Crystal  Space group  Method  Formation energy per atom [eV per atom]
CaCuGaAl2  I4mm  r2SCAN meta-GGA  -0.43